formula & symmetry & system & theory & result \\
\hline
Cu$_{2}$ZnIn$_{2}$Se$_{5}$ & #8 & - & r2SCAN0 & computed electronic band gap 1.59 eV \\
AgZnNbO$_{4}$ & #82 & (001)-plane biaxial strain: -1.5% & LDA & electron effective mass 0.64 m₀ \\